DFT results

[RPA@r2SCAN] NiAl (space group R-3m): formation enthalpy = -0.4 eV atom⁻¹; vs lab value: NiAl (β′, Pm-3m): formation enthalpy = -118 kJ/mol (298 K)
[PET-OMAD-S (machine-learned potential)] LiAuH2S2 (space group Pm): formation enthalpy = -0.3 eV atom⁻¹
[DFT (PBEsol)] ζ′-Au5Sn: formation enthalpy = -0.1 eV atom⁻¹; vs lab value: formation enthalpy = -34.8 kJ/mol (ζ′, hcp)
[r2SCAN meta-GGA] trigonal CsGeSbCl6 (space group P312): formation enthalpy = -1.2 eV atom⁻¹
[MS2] cubic Sr2Au6In (space group Fm-3m) (remark: doubtful: it includes the strain energy of another functional's geometry): formation enthalpy = -0.4 eV atom⁻¹
[DFT (PBEsol)] orthorhombic Nb2WCo4Cu (space group Pmmm): formation enthalpy = 0.0 eV atom⁻¹
[WC] hexagonal Zr3N (space group P6322) (remark: doubtful: it includes the strain energy of another functional's geometry): formation enthalpy = -1.1 eV atom⁻¹
[DFT (PBEsol)] PtAgF4 (space group C2/m): formation enthalpy = -1.0 eV atom⁻¹
[DFT-LDA] monoclinic Ba2Hf2ZrO8 (space group C2/m) (remark: doubtful: it includes the strain energy of another functional's geometry): formation enthalpy = -3.7 eV atom⁻¹
[DFT-LDA] trigonal ZnBeSeTe (space group P3m1): formation enthalpy = -0.5 eV atom⁻¹
[HSE06 hybrid DFT] monoclinic Bi3SbTe3 (space group P21/m): formation enthalpy = -0.1 eV atom⁻¹
[rev-vdW-DF2] tetragonal Zr4MoIr3 (space group I4/mmm) (remark: doubtful: it includes the strain energy of another functional's geometry): formation enthalpy = -0.7 eV atom⁻¹